Computed values

Cd3Te2Se (Cc) was studied in DFT (r2SCAN), where its density equals 5.63 g/cm³, its energy above competing phases equals 8 meV/atom and its cohesive energy equals 2.34 eV/atom. Within DFT (r2SCAN), DyCu4Zn2 (I4/mmm, #139) is found to have a density of 9.06 g/cm³, an energy above competing phases of 12 meV/atom and a states at Fermi level of 0.45 per eV per atom. In experiments on Ni3V2O8 (Cmce), the density is 4.86 g/cm³ (powder, X-ray density, X-ray and neutron diffraction). Within r²SCAN+U, kagome-staircase nickel orthovanadate is found to have a density of 4.85 g/cm³ and an energy above competing phases of -24 meV/atom. LaNiSb (P6_3/mmc, #194) was studied in DFT (r2SCAN), where its density equals 7.42 g/cm³, its energy above competing phases equals 55 meV/atom, its cohesive energy equals 4.68 eV/atom and its states at Fermi level equals 0.34 per eV per atom. Within DFT (r2SCAN), Pd5TlAs (P4/mmm, #123) is found to have a density of 11.66 g/cm³, an energy above competing phases of -56 meV/atom, a cohesive energy of 4.01 eV/atom and a states at Fermi level of 0.15 per eV per atom. TaMn3Pd12 (I4/mmm, #139) was studied in DFT (r2SCAN), where its density equals 11.22 g/cm³, its energy above competing phases equals 44 meV/atom, its cohesive energy equals 4.56 eV/atom and its states at Fermi level equals 0.57 per eV per atom. Measurements on SnBr2 (Pnma) find a density of 4.92 g/cm³. Within optB86b-vdW, SnBr2 (tin(II) bromide) (Pnma, #62) is found to have a density of 5.01 g/cm³ and an energy above competing phases of -277 meV/atom. Hf2In5 (P4/mbm, #127) was studied in DFT (r2SCAN), where its density equals 9.50 g/cm³, its energy above competing phases equals -53 meV/atom, its cohesive energy equals 3.78 eV/atom and its states at Fermi level equals 0.46 per eV per atom. Li2GeTe3 (Cmc2_1, #36) was studied in r²SCAN+rVV10, where its density equals 4.31 g/cm³, its energy above competing phases equals 38 meV/atom and its cohesive energy equals 3.05 eV/atom. Within DFT (r2SCAN), Ga4GeSb2Te (I-42m, #121) is found to have a density of 5.42 g/cm³ and an energy above competing phases of 5 meV/atom. PrCo3Ni2 (P6/mmm, #191) was studied in DFT (r2SCAN), where its density equals 8.42 g/cm³, its energy above competing phases equals 79 meV/atom and its states at Fermi level equals 0.90 per eV per atom. TiAl3C3 (P6_3/mmc, #194) was studied in DFT (r2SCAN), where its density equals 3.59 g/cm³, its energy above competing phases equals 56 meV/atom, its cohesive energy equals 5.85 eV/atom and its states at Fermi level equals 0.20 per eV per atom.